{"formula": "SnSiO4", "sg": "P2, monoclinic", "xc": "PBE", "a-axis length [Å]": 5.856, "b-axis lattice constant [Å]": 5.149, "length of lattice vector c [Å]": 9.454, "ρ [g/cm³]": 3.685, "mean NN distance [Å]": 1.728, "cell angle beta (conventional cell) [°]": 91.40}